HSE06 on r2SCAN geometries gives a Zn atom (neighbours O at 1.87 and 1.91 Å; nearest metal In at 2.91 Å; 1.84 Å from the defect) at an O vacancy with one H 3.8 Å away (charge 0; as H on metal; the missing O was bonded to 1 In and 2 Zn; the metals nearest to the vacant site are Zn at 1.8 Å, In at 1.9 Å, Zn at 2.1 Å, Zn at 2.5 Å and Zn at 3.2 Å) in underdense amorphous InGaZnO₄ of density 5.24 g/cm³ (remark: not checked against measurements; a learned potential made the glass; the isotropic part lacks core polarization; this form is never the stable one in HSE06) an isotropic part of the ⁶⁷Zn hyperfine interaction of 204 MHz, a principal value of A(⁶⁷Zn) with the smallest magnitude of 194 MHz, a ⁶⁷Zn hyperfine tensor eigenvalue of second-largest magnitude of 199 MHz and a ⁶⁷Zn hyperfine tensor eigenvalue of greatest magnitude of 220 MHz.
LAK on r2SCAN geometries gives a Zn atom (neighbours O at 1.93, 2.06, 2.09 and 2.14 Å; nearest metal Zn at 2.76 Å; 2.09 Å from the defect) at an O vacancy holding one H (charge 0; as H on metal; the missing O was bonded to 2 Ga and 1 Zn; nearest metals Ga at 1.7 Å, Ga at 2.0 Å, Zn at 2.1 Å, Zn at 2.5 Å and Zn at 3.4 Å) in gallium zinc oxide (amorphous, 1 Ga per 2 Zn) (remark: not checked against measurements; a learned potential made the glass; the isotropic part lacks core polarization; this form is never the stable one in HSE06) an isotropic part of the ⁶⁷Zn hyperfine interaction of 95.0 MHz, a principal value of A(⁶⁷Zn) with the smallest magnitude of 85.0 MHz, a ⁶⁷Zn hyperfine tensor eigenvalue of second-largest magnitude of 89.0 MHz and a ⁶⁷Zn hyperfine tensor eigenvalue of greatest magnitude of 110 MHz.
DFT (r2SCAN) gives a Zn atom (neighbours O at 1.93, 1.95, 2.02, 2.25 and 2.32 Å; nearest metal Ga at 2.99 Å; 5.19 Å from the defect) at an O vacancy holding one H (charge 0; as H on metal; the missing O was bonded to 2 Ga and 2 Zn; nearest metals Ga at 1.8 Å, Ga at 2.1 Å, Zn at 2.5 Å, Zn at 2.9 Å and Zn at 2.9 Å) in amorphous In-Ga-Zn oxide (In:Ga:Zn = 1:3:6) (remark: not checked against measurements; a learned potential made the glass; the isotropic part lacks core polarization; this form is never the stable one in HSE06) an isotropic part of the ⁶⁷Zn hyperfine interaction of 16.2 MHz, a principal value of A(⁶⁷Zn) with the smallest magnitude of 15.4 MHz, a ⁶⁷Zn hyperfine tensor eigenvalue of second-largest magnitude of 15.7 MHz and a ⁶⁷Zn hyperfine tensor eigenvalue of greatest magnitude of 17.6 MHz.